Calculated properties

amorphous InGaZnO₄, Ga atom (neighbours O at 1.88, 1.92, 1.97 and 2.05 Å; H at 1.63 Å; nearest metal Zn at 2.97 Å; 1.63 Å from the defect) at an O vacancy holding one H (charge -1; as H on metal; the missing O was bonded to 2 Ga and 1 Zn; nearest metals In at 2.0 Å, In at 2.1 Å, In at 2.4 Å, Ga at 2.8 Å and Ga at 3.5 Å) by r²SCAN ΔSCF (remark: not checked against measurements; a learned potential made the glass; it may ionize in a larger cell; metals trap two of the electrons, and in HSE06 such forms are almost never as stable as charge +1; without the cell's charged background, about 0.2 eV higher per unit of positive charge) -> Ga 2p core-level shift (CLS) from the mean Ga binding energy in the pristine film -0.46 eV
reaction Mo(PhEt)* + O* → Mo* + cyclo[C(CH2CH3)CHCH(O)CHCHCH]* on Mo(111), PhEt: ethylbenzene by harmonic transition-state theory on r²SCAN+rVV10//rev-vdW-DF2 (remark: the same calculation in rev-vdW-DF2 missed its lab check on barriers; the saddle is only one stage's, and another may be higher; DFT didn't follow the whole path; an earlier saddle may be higher) -> log10 of the forward rate constant in site⁻¹ s⁻¹ at 200 °C and unit coverages -13.8, log10 of the forward rate constant in site⁻¹ s⁻¹ at 300 °C and unit coverages -9.2, log10 of the forward rate constant in site⁻¹ s⁻¹ at 400 °C and unit coverages -5.9, log10 of the reverse reaction rate per site in s⁻¹ at unit coverages and 300 °C 6.0
amorphous Si3N4 with 4.3 NH2 and 4.3 NH per nm², carrying the product of Mo(C6H6)2 → Mo(C6H6)* + C6H6, reaction Mo(C6H6)* + H2 → MoH(C6H6·H)*, surface cell area 1.16 nm² by rev-vdW-DF2//r²SCAN+rVV10 (remark: not checked against measurements; a lower path may exist; includes a rearrangement of the surface; its edge-sharing tetrahedra may be unusually reactive; one patch of a glass that a learned potential made; the adsorbed molecule has a nearly broken bond; the precursor's own reaction is doubtful; the slab has a lower form) -> energy barrier with respect to the adsorbed state 0.87 eV
dried amorphous SiO₂ substrate with exposed, strained silicon sites and 1.4 × 10¹⁴ free OH groups per cm², surface Si atom (bonded to 3 O, and to N of the adsorbate; 1.5 Å below the adsorbate-free surface's top heavy atom) beside reacted Zr(NEtMe)4 (split into C9H24N3Zr (on O and Si) and C3H8N (on Si)), adsorbed at a surface density of 0.69 × 10¹⁴ per cm² by r²SCAN+rVV10 (remark: one small patch, and a learned potential made the glass; the surface is metastable, as it has a lower form; other products may be lower) -> d_min(Si–O) 1.63 Å, largest bond length d(Si–O) 1.67 Å, length of the Si-N bond to the adsorbed species 1.78 Å
Al–F bond scission of AlF* to Al* + F* over Ru(0001) by RPBE//rev-vdW-DF2 -> activation energy from the adsorbed reactant 2.05 eV, transition-state level on the energy profile, with the gas-phase reactant as zero -0.49 eV
bare Si(100), with buckled dimers (p(2×2)), C atom (bonded to H, 2 C and Ru; one of 9 alike) of intact adsorbed RuCp2, coverage 0.85 per nm² by PBEsol ΔSCF on r²SCAN+rVV10 geometries (remark: not checked against measurements; partly dissociated, with a bond stretched by over 18%) -> core-level C 1s binding-energy shift (relative to C bonded to H, 2 C and Ru in gaseous RuCp2) -0.17 eV
unmodified HfO₂(1̄11) in the monoclinic phase, ordered monolayer of the phosphonic acid C2H7O3P (R-PO(OH)2 → RPO3H* + H*, R = ethyl, H* on a surface anion), 2.29 molecules/nm², 1 per cell by r²SCAN+rVV10 on rev-vdW-DF2 geometries (remark: this kind of calculation missed its lab check; such changes were mostly too negative; protons moved, so the layer isn't quite the equation's product) -> surface-dipole contribution to the work function change on coating (vacuum-level step, no band bending) -1.37 eV
Si0.5Ge0.5(100)-(2×1), with one Cl on each dimer atom, surface Ge atom (bonded to Cl, 2 Ge and Si; 2.0 Å below the surface's top heavy atom) by PBEsol ΔSCF on r²SCAN+rVV10 geometries (remark: one random arrangement of the alloy; a 3p hole stands in for the 3d one) -> Ge 3d5/2 BE (vs. E_vac, one-point calibration to experiment) 35.46 eV, Ge 3d5/2 binding energy shift relative to the substrate peak 0.50 eV